DFT results

Task: estimate the r2SCAN shifted to the HSE06 gap result for Ca₃ZnSe₄O₁₂ (I4₁/a, tetragonal).
Answer: photon energy at which the direct absorption coefficient reaches 1 μm⁻¹ 5.95 eV, computed E_onset − E_g 0.15 eV, photon energy at which the direct absorption coefficient reaches 10 μm⁻¹ 6.03 eV, absorption coefficient at 589 nm from direct transitions 0.00 per μm and ideal PCE at 0.5 μm absorber thickness (direct transitions only) 0.0 %

Task: estimate the r2SCAN shifted to the HSE06 gap result for Sr3SeO6 (Cc).
Answer: photon energy at which the direct absorption coefficient reaches 1 μm⁻¹ 5.11 eV, computed E_onset − E_g 0.67 eV, photon energy at which the direct absorption coefficient reaches 10 μm⁻¹ 5.62 eV, absorption coefficient at 589 nm from direct transitions 0.00 per μm and ideal PCE at 0.5 μm absorber thickness (direct transitions only) 0.0 %

Task: estimate the r2SCAN+rVV10 shifted to the HSE06 gap result for KCaAsO₄·8H₂O (Amm2, orthorhombic).
Answer: photon energy at which the direct absorption coefficient reaches 1 μm⁻¹ 7.17 eV, computed E_onset − E_g 0.80 eV, photon energy at which the direct absorption coefficient reaches 10 μm⁻¹ 7.46 eV, absorption coefficient at 589 nm from direct transitions 0.00 per μm and ideal PCE at 0.5 μm absorber thickness (direct transitions only) 0.0 %

Q: What does r2SCAN+U shifted to the HSE06 gap give for CrNa₄SbO₆ (C2, monoclinic)?
A: The photon energy at which the direct absorption coefficient reaches 1 μm⁻¹ is 4.84 eV, the computed E_onset − E_g is 0.64 eV, the photon energy at which the direct absorption coefficient reaches 10 μm⁻¹ is 5.66 eV, the absorption coefficient at 589 nm from direct transitions is 0.00 per μm and the ideal PCE at 0.5 μm absorber thickness (direct transitions only) is 0.0 %.

Task: estimate the r2SCAN shifted to the HSE06 gap result for GaScO₃ (P6₃/mmc, hexagonal).
Answer: photon energy at which the direct absorption coefficient reaches 1 μm⁻¹ 4.91 eV, computed E_onset − E_g 0.20 eV, photon energy at which the direct absorption coefficient reaches 10 μm⁻¹ 6.16 eV, absorption coefficient at 589 nm from direct transitions 0.00 per μm and ideal PCE at 0.5 μm absorber thickness (direct transitions only) 0.0 %

Task: estimate the r2SCAN+U shifted to the HSE06 gap result for VSrLiF₆ (P3̄1c, trigonal).
Answer: photon energy at which the direct absorption coefficient reaches 1 μm⁻¹ 7.38 eV, computed E_onset − E_g 3.66 eV, photon energy at which the direct absorption coefficient reaches 10 μm⁻¹ 7.68 eV, absorption coefficient at 589 nm from direct transitions 0.00 per μm and ideal PCE at 0.5 μm absorber thickness (direct transitions only) 0.1 %

Task: estimate the r2SCAN+rVV10 shifted to the HSE06 gap result for matlockite-type BaIF.
Answer: photon energy at which the direct absorption coefficient reaches 1 μm⁻¹ 5.52 eV, computed E_onset − E_g 0.54 eV, photon energy at which the direct absorption coefficient reaches 10 μm⁻¹ 6.24 eV, absorption coefficient at 589 nm from direct transitions 0.00 per μm and ideal PCE at 0.5 μm absorber thickness (direct transitions only) 0.0 %

Q: What does r2SCAN+U+rVV10 shifted to the HSE06 gap give for MnN₂H₆Br₂ (C2/m, monoclinic)?
A: The photon energy at which the direct absorption coefficient reaches 1 μm⁻¹ is 5.06 eV, the computed E_onset − E_g is 0.62 eV, the photon energy at which the direct absorption coefficient reaches 10 μm⁻¹ is 5.14 eV, the absorption coefficient at 589 nm from direct transitions is 0.00 per μm and the ideal PCE at 0.5 μm absorber thickness (direct transitions only) is 0.0 %.

Q: What does r2SCAN shifted to the HSE06 gap give for TiGdO₃Cl (C2/m, monoclinic)?
A: The photon energy at which the direct absorption coefficient reaches 1 μm⁻¹ is 4.96 eV, the computed E_onset − E_g is 0.02 eV, the photon energy at which the direct absorption coefficient reaches 10 μm⁻¹ is 5.34 eV, the absorption coefficient at 589 nm from direct transitions is 0.00 per μm and the ideal PCE at 0.5 μm absorber thickness (direct transitions only) is 0.0 %.

Task: estimate the r2SCAN+rVV10 shifted to the HSE06 gap result for SrKGeCl₅ (C2/c, monoclinic).
Answer: photon energy at which the direct absorption coefficient reaches 1 μm⁻¹ 4.93 eV, computed E_onset − E_g 0.03 eV, photon energy at which the direct absorption coefficient reaches 10 μm⁻¹ 5.02 eV, absorption coefficient at 589 nm from direct transitions 0.00 per μm and ideal PCE at 0.5 μm absorber thickness (direct transitions only) 0.0 %

Q: What does r2SCAN+rVV10 shifted to the HSE06 gap give for C₄H₄ILiO₅ (P2₁/c, monoclinic)?
A: The photon energy at which the direct absorption coefficient reaches 1 μm⁻¹ is 3.65 eV, the computed E_onset − E_g is 0.11 eV, the photon energy at which the direct absorption coefficient reaches 10 μm⁻¹ is 3.77 eV, the absorption coefficient at 589 nm from direct transitions is 0.00 per μm and the ideal PCE at 0.5 μm absorber thickness (direct transitions only) is 0.7 %.

Q: What does r2SCAN+U+rVV10 shifted to the HSE06 gap give for NiN₂H₆Cl₂ (C2/m, monoclinic)?
A: The photon energy at which the direct absorption coefficient reaches 1 μm⁻¹ is 4.40 eV, the computed E_onset − E_g is 0.02 eV, the photon energy at which the direct absorption coefficient reaches 10 μm⁻¹ is 5.08 eV, the absorption coefficient at 589 nm from direct transitions is 0.00 per μm and the ideal PCE at 0.5 μm absorber thickness (direct transitions only) is 0.0 %.

Q: What does r2SCAN+rVV10 shifted to the HSE06 gap give for C₁₀H₈N₂O₂S₂Sn (P1̄, triclinic)?
A: The photon energy at which the direct absorption coefficient reaches 1 μm⁻¹ is 3.45 eV, the computed E_onset − E_g is 0.12 eV, the photon energy at which the direct absorption coefficient reaches 10 μm⁻¹ is 3.72 eV, the absorption coefficient at 589 nm from direct transitions is 0.00 per μm and the ideal PCE at 0.5 μm absorber thickness (direct transitions only) is 1.4 %.

Q: What does r2SCAN shifted to the HSE06 gap give for ordered Mg₀.₅Zn₀.₅O (R3̄m, rhombohedral)?
A: The photon energy at which the direct absorption coefficient reaches 1 μm⁻¹ is 3.98 eV, the computed E_onset − E_g is 0.50 eV, the photon energy at which the direct absorption coefficient reaches 10 μm⁻¹ is 4.78 eV, the absorption coefficient at 589 nm from direct transitions is 0.00 per μm and the ideal PCE at 0.5 μm absorber thickness (direct transitions only) is 0.0 %.

Q: What does r2SCAN shifted to the HSE06 gap give for Li₆Ac₂O₇ (P1̄, triclinic)?
A: The photon energy at which the direct absorption coefficient reaches 1 μm⁻¹ is 5.26 eV, the computed E_onset − E_g is 0.17 eV, the photon energy at which the direct absorption coefficient reaches 10 μm⁻¹ is 5.91 eV, the absorption coefficient at 589 nm from direct transitions is 0.00 per μm and the ideal PCE at 0.5 μm absorber thickness (direct transitions only) is 0.0 %.

Q: What does r2SCAN+rVV10 shifted to the HSE06 gap give for C14H10O4 (P2/c)?
A: The photon energy at which the direct absorption coefficient reaches 1 μm⁻¹ is 3.70 eV, the computed E_onset − E_g is 0.45 eV, the photon energy at which the direct absorption coefficient reaches 10 μm⁻¹ is 4.68 eV, the absorption coefficient at 589 nm from direct transitions is 0.00 per μm and the ideal PCE at 0.5 μm absorber thickness (direct transitions only) is 0.5 %.